Simulation summary

| crystal | space group | case | theory | remark | surface energy [J/m²] |
|---|---|---|---|---|---|
| rhombohedral Re4W3Ta2Ti | R-3m, rhombohedral | (11-23)-oriented surface | r2SCAN | - | 3.7 |
| triclinic Al2Be11Si11P24 | P1, triclinic | (010)-oriented surface | r2SCAN | may be polar | 1.4 |
| trigonal Ga23Ge2As12P11 | P3m1, trigonal | (01-14)-oriented surface | r2SCAN | - | 0.8 |
| trigonal GaCo3Sc2 | P-3m1, trigonal | (11-20)-oriented surface | r2SCAN | - | 1.8 |
| CsTeO3F | P21/c | (103) surface | r2SCAN+rVV10 | - | 0.3 |
| orthorhombic Zn3Pd3IrLi | Cmme, orthorhombic | (001)-oriented surface | r2SCAN | - | 1.5 |
| CaSc22TcSe24S24 | P1 | (011) surface | r2SCAN | - | 0.2 |
| ZnGaAl2SiN5 | P21 | (20-3) surface | r2SCAN | - | 2.2 |
| hexagonal TaLa3SeS6 | P63, hexagonal | (10-12)-oriented surface | r2SCAN | - | 0.6 |
| orthorhombic OsSbAs | Pmn21, orthorhombic | (001)-oriented surface | r2SCAN+rVV10 | may be polar | 1.7 |
| orthorhombic CaGeWO6 | Pna21, orthorhombic | (310)-oriented surface | r2SCAN | may be polar | 1.5 |
| trigonal Al13AsP10S3 | P3, trigonal | (21-30)-oriented surface | r2SCAN+rVV10 | may be polar | 1.1 |
| orthorhombic Al6Au5O12 | Amm2, orthorhombic | (100)-oriented surface | r2SCAN | may be polar | 0.8 |
| orthorhombic SnMgCaS4 | Pnma, orthorhombic | (112)-oriented surface | r2SCAN+rVV10 | perhaps lowered by a distortion | 0.7 |
| orthorhombic BeSiAs2 | Pna21, orthorhombic | (010)-oriented surface | r2SCAN | - | 0.8 |
| Zn3V2O8 | P21/c | (031) surface | r2SCAN | - | 0.7 |
| MgRhSn2 | Cmcm | (041) surface | r2SCAN | - | 0.8 |
| monoclinic Si16C15N | Pm, monoclinic | (110)-oriented surface | r2SCAN | may be polar | 2.5 |
| Ti3B8O6N8 | P-1 | (001) surface | r2SCAN | - | 0.1 |
| monoclinic ZnCuAgSiS4 | Pc, monoclinic | (032)-oriented surface | r2SCAN | perhaps lowered by a distortion | 0.4 |
| hexagonal Ni6ZrSc | P-6m2, hexagonal | (11-20)-oriented surface | r2SCAN | - | 2.2 |
| tetragonal In3Cd6Li3Te4Se8 | P-4, tetragonal | (102)-oriented surface | r2SCAN+rVV10 | - | 0.5 |
| monoclinic Tl2CS3 | C2/c, monoclinic | (10-1)-oriented surface | r2SCAN+rVV10 | - | 0.3 |
| Rb2PdGeO4 | P42/m | (112) surface | r2SCAN | - | 0.7 |